crystal & case & theory & remark & mean reaction energy per molecule [eV] & ΔE for re-adding the most weakly bound molecule to the layer [eV] \\
\hline
clean TiN(100) surface & full inhibitor layer of isopropanol (bound by iPrOH → C3H7O* + ½ H2), inhibitor coverage 5.0 nm⁻² (molecules), 1.78 nm² cell & r2SCAN+rVV10 & this method missed its lab check on layers' densities and losses; its electronic state is in doubt & -1.55 & -1.43 \\